Simulation summary

With PBE0-D3(BJ)//ωB97X-D3(BJ), we obtain for the gas-phase dissociation BCl2(OMe) → BCl(OMe) + Cl (remark: not checked against measurements) an energy required to break the bond at T = 0 K of 5.07 eV.
With r2SCAN-D4//ωB97X-D3(BJ), we obtain for the vapor-phase elimination of atomic F from TaHF$_{2}$ to give TaHF (remark: not checked against measurements; a ground state's spin is unsure) an energy required to break the bond at T = 0 K of 6.99 eV.